Simulation summary

Task: estimate the LDA result for an isolated sheet of hexagonal NbSe$_2$ (space group P6$_3$/mmc, hexagonal) (4-layer).
Answer: density of states N(E) averaged over approximately E$_F$ ± 0.2 eV 0.861 states/eV per atom

Task: estimate the PBEsol result for the (101) surface of Zr2Fe (space group I4/mcm) (4.2 Å film).
Answer: work function φ 3.67 eV

Task: estimate the r2SCAN result for the trigonal In$_3$Ni$_2$(0001) surface (space group P$\bar{3}$m1, trigonal) (16.1 Å thick film) (remark: doubtful: it includes the strain energy of another functional's geometry).
Answer: specific surface energy 1.21 J m⁻²

Task: estimate the PBE result for the orthorhombic NiPdGe$_2$(100) surface (space group Pmn2$_1$, orthorhombic) (5.3 Å thick film).
Answer: density of states N(E) averaged over approximately E$_F$ ± 0.4 eV 0.478 states/eV per atom

Q: What does MACE-MPA-0 (machine-learned potential) give for monoclinic ZnMgHg$_2$Cd$_2$Te$_6$ (space group C2, monoclinic)?
A: The compression modulus is 36 GPa.

Q: What does r2SCAN+D3(BJ) give for monoclinic ordered Sn$_{0.5}$Ge$_{0.5}$S$_{0.5}$Se$_{1.5}$ (space group Pm, monoclinic)?
A: The lattice constant a is 6.089 Å, the lattice constant b is 3.670 Å, the unit cell dimension c is 6.364 Å, the theoretical density is 5.375 g/cc, the average nearest-neighbour interatomic distance is 2.542 Å and the angle β between the conventional lattice vectors a and c is 90.76 °.

Task: estimate the PBEsol result for a Hf-on-Zr substitution (site 2 of 2) in monoclinic ordered Zr$_{0.5}$Ti$_{0.5}$N (space group C2/m, monoclinic) (with 16.7% hafnium).
Answer: density of states N(E) averaged over approximately E$_F$ ± 0.4 eV 0.393 states/eV per atom

Task: estimate the optB88-vdW result for a neutral Si-on-Ti antisite in TiNb2TaSi4 (space group Pmm2) (32-atom cell).
Answer: density of states N(E) averaged over approximately E$_F$ ± 0.4 eV 0.494 states/eV per atom

Q: What does HSE06@PBE give for an isolated sheet of berndtite (SnS$_2$) (space group P$\bar{3}$m1, trigonal) (3-layer)?
A: The electron affinity χ is 4.96 eV.
Measurements on SnS2 (P-3m1) find an electron affinity of 4.16 eV (single crystal, 300 K, slight surface contamination, possible band bending, XPS and IPES).

Q: What does vdW-DF-C09 give for the orthorhombic ordered Hf$_{0.5}$Ti$_{0.5}$Si$_2$(010) surface (space group Amm2, orthorhombic) (7.2 Å thick film)?
A: The calculated band-gap energy is 0.00 eV.

Task: estimate the optB88-vdW result for the (112̄0) Ga1 Ir2 Pb1 surface (space group P6̄m2) (film thickness 7.9 Å) (remark: doubtful: it includes the strain energy of another functional's geometry).
Answer: specific surface energy 1.52 J m⁻²

Q: What does PET-OMat-S (machine-learned potential) give for the (11-20) surface of In2PAs (space group P3m1) (4.3 Å film)?
A: The specific surface energy is 0.39 J m⁻².

Q: What does rSCAN give for a Zn-on-Al substitution (next to 9 Al and 3 Co) in rhombohedral Al$_{10}$CoMo (space group R$\bar{3}$, rhombohedral) (with 10% zinc)?
A: The density of states N(E) averaged over approximately E$_F$ ± 0.4 eV is 0.324 states/eV per atom.

Q: What does PBEsol give for the neutral H interstitial in tetragonal TiZrHfGeO$_8$ (space group I$\bar{4}$, tetragonal) (supercell size: 24 atoms)?
A: The largest displacement of a host atom is 0.404 Å.

Q: What does r2SCAN+rVV10 give for an isolated sheet of monoclinic MoNbSe$_4$ (space group Cm, monoclinic) (2-layer)?
A: The work function φ is 5.73 eV.

Task: estimate the PBE result for the alpha-PbO2-type GeO$_2$(100) surface (space group Pbcn, orthorhombic) (8.7 Å thick film).
Answer: VBM depth below vacuum 8.38 eV

Q: What does rev-vdW-DF2 give for a P-on-Se substitution in monoclinic SiSe$_2$ (space group C2/c, monoclinic) (1 in every 24 substituted)?
A: The total magnetization of the cell is 1 Bohr magnetons and the maximum atom-resolved spin moment is 0.281 Bohr magnetons.

Q: What does PET-OMat-S (machine-learned potential) give for the (100) surface of RuNi2Si6 (space group I4/mmm) (7.8 Å film)?
A: The specific surface energy is 1.25 J m⁻².

Task: estimate the CHGNet 0.3.0 (machine-learned potential) result for the fcc Ti(110) surface (18.6 Å thick film).
Answer: specific surface energy 0.99 J m⁻²
When Ti (phase not stated) is measured, the mean surface energy is 1.69 J/m² (at melting point).

Q: What does MS2 give for trigonal ordered Ga$_{0.75}$Al$_{0.25}$P (space group P3m1, trigonal)?
A: The calculated largest gap near E$_F$ is 1.912 eV and the calculated energy gap between occupied and unoccupied states is 1.912 eV.

Task: estimate the PET-MAD-S 1.6 (machine-learned potential) result for the monoclinic ordered Hf$_{0.6}$Zr$_{0.4}$N(100) surface (space group C2/m, monoclinic) (14.0 Å thick film).
Answer: specific surface energy 2.61 J m⁻²

Task: estimate the PBE result for the γ-CuBr(110) surface (space group F$\bar{4}$3m, cubic) (4.0 Å thick film).
Answer: electron affinity χ 3.28 eV

Q: What does rVV10 give for Se substituting for P in TiVP2Te6 (space group C2) (16.7% Se)?
A: The lattice constant a is 7.357 Å, the lattice constant b is 11.57 Å, the unit cell dimension c is 7.406 Å, the average nearest-neighbor distance at the doped site is 2.387 Å and the change in cell volume per atom is 0.968 %.

Task: estimate the PBE+D3(BJ) result for a neutral Te-on-S antisite (site 3 of 4) in trigonal HfSTe (space group P3m1, trigonal) (36-atom supercell, referenced to the pure elements).
Answer: formation energy 1.45 eV

Q: What does PBE give for orthorhombic SnMg$_{14}$Li (space group Amm2, orthorhombic)?
A: The density of states N(E) averaged over approximately E$_F$ ± 0.4 eV is 0.396 states/eV per atom.

Task: estimate the PBEsol result for a F-on-O substitution (site 3 of 3) in monoclinic GaInO$_3$ (with 16.7% fluorine).
Answer: lattice constant a 13.24 Å, lattice constant b 3.252 Å, unit cell dimension c 6.192 Å, average nearest-neighbor distance at the doped site 1.897 Å and change in cell volume per atom 5.756 %

Task: estimate the PET-OMAD-S (machine-learned potential) result for the (11-20) surface of MgZnO2 (space group P3m1) (6.5 Å film).
Answer: specific surface energy 1.25 J m⁻²

Task: estimate the PBE+D3(BJ) result for an isolated sheet of monoclinic Bi$_2$Sb$_4$Se$_2$Te$_7$ (space group C2/m, monoclinic) (layer number N = 1).
Answer: calculated band-gap energy 0.62 eV

Q: What does PET-OMat-S+D3(BJ) (machine-learned potential) give for a neutral missing Mg atom in hexagonal Zn$_2$MgO$_3$ (space group P6$_3$mc, hexagonal) (48-atom supercell, referenced to the pure elements)?
A: The formation energy is 8.09 eV.

Task: estimate the LDA result for the trigonal AlCuTi(11$\bar{2}$0) surface (space group P3m1, trigonal) (4.2 Å thick film).
Answer: work function φ 3.91 eV

Q: What does PET-MAD-S 1.6 (machine-learned potential) give for the neutral H interstitial in trigonal PdTeSe (space group P3m1, trigonal) (27-atom supercell, referenced to the pure elements)?
A: The formation energy is 0.74 eV.

Q: What does optB88-vdW give for an isolated sheet of rhombohedral BiSbBr$_6$ (space group R3, rhombohedral) (3-layer)?
A: The electron affinity χ is 4.73 eV.